Calculated properties

At the DFT (r2SCAN) level, an O atom (bonded to 1 In and 3 Zn; to 2 In and 2 Zn without the defect; 2.57 Å from the defect) at an O vacancy (charge 0; the missing O was bonded to 1 Ga and 2 Zn; nearest metals Ga at 1.4 Å, Zn at 1.6 Å, Zn at 2.4 Å, Zn at 3.2 Å and In at 3.5 Å) in low-density amorphous InGaZnO4 (5.24 g/cm³) (remark: such values missed their lab check; a learned potential made the glass; the sign means little, as η is near 1) shows a ¹⁷O C_Q of 2.95 MHz and a η_Q of 0.94.